When the isolated neutral Pd–Cs diatomic system (for the lowest-energy unrestricted determinant found) is calculated with scalar-relativistic r2SCAN, the expectation value of the S² operator with the atoms 1.4 Å apart is 0.75, the expectation value of the S² operator with the atoms 1.5 Å apart is 0.75, the expectation value of the S² operator with the atoms 1.6 Å apart is 0.75, the expectation value of the S² operator with the atoms 1.8 Å apart is 0.75, the expectation value of the S² operator with the atoms 2 Å apart is 0.75 and the expectation value of the S² operator with the atoms 2.2 Å apart is 0.75.

When an isolated pair of neutral He and Y atoms (lowest electronic state found, spin-unrestricted) is calculated with scalar-relativistic r2SCAN, the expectation value of the S² operator with the atoms 0.3 Å apart is 3.77, the expectation value of the S² operator with the atoms 0.35 Å apart is 3.77, the expectation value of the S² operator with the atoms 0.4 Å apart is 3.77, the expectation value of the S² operator with the atoms 0.45 Å apart is 3.77, the expectation value of the S² operator with the atoms 0.5 Å apart is 3.77 and the expectation value of the S² operator with the atoms 0.6 Å apart is 3.76.

We ran scalar-relativistic r2SCAN on the isolated neutral B–Te diatomic system (for the lowest-energy unrestricted determinant found) and found that its expectation value of the S² operator with the atoms 0.45 Å apart is 0.75, its expectation value of the S² operator with the atoms 0.5 Å apart is 0.75, its expectation value of the S² operator with the atoms 0.6 Å apart is 0.75, its expectation value of the S² operator with the atoms 0.7 Å apart is 0.75, its expectation value of the S² operator with the atoms 0.8 Å apart is 0.75 and its expectation value of the S² operator with the atoms 0.9 Å apart is 0.75.

We ran scalar-relativistic r2SCAN on an isolated pair of neutral N and O atoms (lowest electronic state found, spin-unrestricted) and found that its expectation value of the S² operator with the atoms 0.6 Å apart is 0.75, its expectation value of the S² operator with the atoms 0.7 Å apart is 0.75, its expectation value of the S² operator with the atoms 0.8 Å apart is 0.75, its expectation value of the S² operator with the atoms 0.9 Å apart is 0.75 and its expectation value of the S² operator with the atoms 1 Å apart is 0.75.

When the isolated neutral N–Zn diatomic system (for the lowest-energy unrestricted determinant found) is calculated with scalar-relativistic r2SCAN, the expectation value of the S² operator with the atoms 1.5 Å apart is 0.83, the expectation value of the S² operator with the atoms 1.6 Å apart is 0.88, the expectation value of the S² operator with the atoms 1.8 Å apart is 3.77 and the expectation value of the S² operator with the atoms 2 Å apart is 3.77.

We ran scalar-relativistic r2SCAN on the isolated neutral Ar–Fe diatomic system (for the lowest-energy unrestricted determinant found) and found that its expectation value of the S² operator with the atoms 0.5 Å apart is 0.00, its expectation value of the S² operator with the atoms 0.6 Å apart is 0.00, its expectation value of the S² operator with the atoms 0.7 Å apart is 0.00, its expectation value of the S² operator with the atoms 0.8 Å apart is 0.00, its expectation value of the S² operator with the atoms 0.9 Å apart is 0.00 and its expectation value of the S² operator with the atoms 1 Å apart is 2.01.

We ran scalar-relativistic r2SCAN on the isolated neutral As–Kr diatomic system (for the lowest-energy unrestricted determinant found) and found that its expectation value of the S² operator with the atoms 2.2 Å apart is 0.76, its expectation value of the S² operator with the atoms 2.4 Å apart is 0.76, its expectation value of the S² operator with the atoms 2.6 Å apart is 3.75, its expectation value of the S² operator with the atoms 2.8 Å apart is 3.75, its expectation value of the S² operator with the atoms 3 Å apart is 3.75 and its expectation value of the S² operator with the atoms 3.25 Å apart is 3.75.

When the isolated neutral S–Fe diatomic system (for the lowest-energy unrestricted determinant found) is calculated with scalar-relativistic r2SCAN, the expectation value of the S² operator with the atoms 1.8 Å apart is 6.04.

We ran scalar-relativistic r2SCAN on the isolated neutral Zr–In diatomic system (for the lowest-energy unrestricted determinant found) and found that its expectation value of the S² operator with the atoms 0.7 Å apart is 3.77, its expectation value of the S² operator with the atoms 0.8 Å apart is 3.77, its expectation value of the S² operator with the atoms 0.9 Å apart is 3.77, its expectation value of the S² operator with the atoms 1 Å apart is 3.77, its expectation value of the S² operator with the atoms 1.1 Å apart is 3.77 and its expectation value of the S² operator with the atoms 1.2 Å apart is 8.76.

When an isolated pair of neutral B and P atoms (lowest electronic state found, spin-unrestricted) is calculated with scalar-relativistic r2SCAN, the expectation value of the S² operator with the atoms 0.7 Å apart is 0.00, the expectation value of the S² operator with the atoms 0.8 Å apart is 0.00, the expectation value of the S² operator with the atoms 0.9 Å apart is 0.00, the expectation value of the S² operator with the atoms 1 Å apart is 0.00, the expectation value of the S² operator with the atoms 1.1 Å apart is 0.00 and the expectation value of the S² operator with the atoms 1.2 Å apart is 0.00.

When an isolated pair of neutral Rb and Pb atoms (lowest electronic state found, spin-unrestricted) is calculated with scalar-relativistic r2SCAN, the expectation value of the S² operator with the atoms 0.8 Å apart is 0.76, the expectation value of the S² operator with the atoms 0.9 Å apart is 0.76, the expectation value of the S² operator with the atoms 1 Å apart is 0.76, the expectation value of the S² operator with the atoms 1.1 Å apart is 0.76, the expectation value of the S² operator with the atoms 1.2 Å apart is 0.76 and the expectation value of the S² operator with the atoms 1.3 Å apart is 0.76.

We ran scalar-relativistic r2SCAN on the isolated neutral Al–Ti diatomic system (for the lowest-energy unrestricted determinant found) and found that its expectation value of the S² operator with the atoms 1.6 Å apart is 0.77, its expectation value of the S² operator with the atoms 1.8 Å apart is 8.76, its expectation value of the S² operator with the atoms 2 Å apart is 8.76 and its expectation value of the S² operator with the atoms 2.2 Å apart is 8.75.

We ran scalar-relativistic r2SCAN on the isolated neutral Se–W diatomic system (for the lowest-energy unrestricted determinant found) and found that its expectation value of the S² operator with the atoms 0.8 Å apart is 0.00, its expectation value of the S² operator with the atoms 0.9 Å apart is 0.00, its expectation value of the S² operator with the atoms 1 Å apart is 0.00, its expectation value of the S² operator with the atoms 1.1 Å apart is 0.00, its expectation value of the S² operator with the atoms 1.2 Å apart is 2.01 and its expectation value of the S² operator with the atoms 1.3 Å apart is 1.01.

When the isolated neutral Na–Hg diatomic system (for the lowest-energy unrestricted determinant found) is calculated with scalar-relativistic r2SCAN, the expectation value of the S² operator with the atoms 0.6 Å apart is 0.76, the expectation value of the S² operator with the atoms 0.7 Å apart is 0.76, the expectation value of the S² operator with the atoms 0.8 Å apart is 3.75, the expectation value of the S² operator with the atoms 0.9 Å apart is 3.76, the expectation value of the S² operator with the atoms 1 Å apart is 3.76 and the expectation value of the S² operator with the atoms 1.1 Å apart is 3.76.

We ran scalar-relativistic r2SCAN on the isolated neutral B–Cs diatomic system (for the lowest-energy unrestricted determinant found) and found that its expectation value of the S² operator with the atoms 0.6 Å apart is 2.02, its expectation value of the S² operator with the atoms 0.7 Å apart is 0.00, its expectation value of the S² operator with the atoms 0.8 Å apart is 2.01, its expectation value of the S² operator with the atoms 0.9 Å apart is 2.01, its expectation value of the S² operator with the atoms 1 Å apart is 2.02 and its expectation value of the S² operator with the atoms 1.1 Å apart is 2.02.

When the isolated neutral Ag–I diatomic system (for the lowest-energy unrestricted determinant found) is calculated with scalar-relativistic r2SCAN, the expectation value of the S² operator with the atoms 0.8 Å apart is 2.01, the expectation value of the S² operator with the atoms 0.9 Å apart is 0.52, the expectation value of the S² operator with the atoms 1 Å apart is 0.00, the expectation value of the S² operator with the atoms 1.1 Å apart is 0.00, the expectation value of the S² operator with the atoms 1.2 Å apart is 0.00 and the expectation value of the S² operator with the atoms 1.3 Å apart is 0.00.